Q: What does r2SCAN meta-GGA give for Fe2TlSe2 (010) (space group Cmcm) (outermost layer Tl, subsurface Se)?
A: The tensile surface stress averaged over directions is 0.0 N/m.

Q: What does r2SCAN meta-GGA give for RhMnSi (101) (space group Pnma) (outermost layer MnSi, subsurface Mn)?
A: The tensile surface stress averaged over directions is 0.8 N/m.

Q: What does r2SCAN meta-GGA give for the (101) surface of YMnGe (space group Pnma) (ending in YGe over Y)?
A: The tensile surface stress averaged over directions is 1.1 N/m.

Q: What does r2SCAN meta-GGA give for IrNiCoTi (111) (space group Pmmm) (outermost layer IrNiCoTi, subsurface IrNiCoTi)?
A: The tensile surface stress averaged over directions is 2.0 N/m.

Task: estimate the r2SCAN meta-GGA result for MgNa4Ge2Se6 (001) (space group C2) (outermost layer half a layer of Na, subsurface Se).
Answer: tensile surface stress averaged over directions -0.3 N/m

Task: estimate the r2SCAN meta-GGA result for Ti3O3N2 (100) (space group Cmcm) (outermost layer Ti3O3N2, subsurface Ti3O3N2).
Answer: tensile surface stress averaged over directions 2.1 N/m

Q: What does r2SCAN meta-GGA give for Pd5Mn3 (110) (space group Cmmm) (outermost layer half a layer of MnPd, subsurface Pd)?
A: The tensile surface stress averaged over directions is 1.2 N/m.

Q: What does r2SCAN+rVV10 give for AuSbTe (110) (space group C2/c) (outermost layer AuTe, subsurface Sb)?
A: The tensile surface stress averaged over directions is 0.2 N/m.

Q: What does r2SCAN+U give for the (001) surface of BaFeSi4O10 (space group P21212) (ending in Ba over 2 O)?
A: The tensile surface stress averaged over directions is -1.5 N/m.

Q: What does r2SCAN meta-GGA give for SrLiP (10-10) (space group P63/mmc) (outermost layer Li (out of LiP), subsurface P (out of LiP) and 2 Sr)?
A: The tensile surface stress averaged over directions is 1.2 N/m.

Q: What does r2SCAN meta-GGA give for AlCoPu (010) (space group Amm2) (outermost layer Pu, subsurface Co)?
A: The tensile surface stress averaged over directions is 0.9 N/m.

Task: estimate the r2SCAN meta-GGA result for Ti3O2 (0001) (space group R-3c) (outermost layer O, subsurface 3 Ti).
Answer: tensile surface stress averaged over directions -0.3 N/m